orthorhombic Co₂La₆Ca (Immm) by DFT-r2SCAN => formation energy 0.0 eV/atom
La4Pd12Ag (Im-3m) by DFT-r2SCAN => number of electrons in occupied 4d states per Ag atom 9.8, band center ε_4d − E_F of occupied Ag states -4.80 eV
orthorhombic CrBa₂N₃ (Cmcm) by DFT-r2SCAN => nearest-neighbour Cr–N distance 1.73 Å, nearest-neighbour Ba–N distance 2.73 Å
monoclinic UBa₂Cs₃S₆ (C2/m) by r²SCAN+rVV10 shifted to the HSE06 gap => index of refraction at 589 nm for light polarized perpendicular to the ab-plane 2.10, index of refraction along b at a wavelength of 589 nm 2.15, refractive index along the a axis at 589 nm 2.15
monoclinic TiCe₂K₃S₆ (C2/m) by r²SCAN+rVV10 => volume 26 Å³/atom
Pd6Sb2P (P-62m) by DFT-r2SCAN => CIELAB lightness L* 79, CIELAB red-green coordinate a* 1, colour coordinate b* 6, CIELAB chroma C* 6
hexagonal Sn₂RuSc₆ (P6̄2m) by DFT-r2SCAN => V_zz at the Ru nucleus 8.24 ×10²¹ V/m², asymmetry parameter of the electric field gradient at Ru 0.00, modulus of the ruthenium nuclear quadrupole coupling e²Qq/h 91.7 MHz, highest pure quadrupole resonance frequency of ruthenium 27.5 MHz, V_zz at the Sn nucleus 4.68 ×10²¹ V/m², asymmetry parameter of the electric field gradient at Sn 0.00
cubic MgPbRb₂Cl₆ (Fm3̄m) by r²SCAN+rVV10 => number of electrons in occupied 4p states per Rb atom 6.0, mean energy of the filled rubidium 4p states measured from the valence band edge -9.44 eV, number of electrons in occupied 6s states per Pb atom 2.0, mean energy of the filled lead 6s states measured from the valence band edge -5.54 eV, number of electrons in occupied 6p states per Pb atom 1.3, number of electrons in occupied 3p states per Cl atom 5.7
orthorhombic AgIr₄B₃ (Pmmm) by DFT-r2SCAN => nearest-neighbour Ir–B distance 2.11 Å, nearest-neighbour Ag–Ag distance 2.81 Å
tetragonal ZnCaSr (P4/nmm) by DFT-r2SCAN => compression modulus 22 GPa
monoclinic Ce₃Sb₂N₂ (C2/m) by r²SCAN with spin–orbit coupling => spin splitting of the valence band 0.00 meV, valence-band spin-splitting constant 0.00 eV Å, SOC-induced conduction-band spin splitting 0.00 meV, conduction-band spin-splitting coefficient α 0.00 eV Å
triclinic VTlNa₂Br₆ (P1) by r²SCAN+U+rVV10 => nearest-neighbour V–Br distance 2.56 Å, nearest-neighbour Na–Br distance 2.87 Å, nearest-neighbour Tl–Br distance 3.13 Å